PBEsol run on Zr4Mg3 (space group No. 176) finished: density of states within about 0.4 eV of the Fermi level = 0.881 states/eV per atom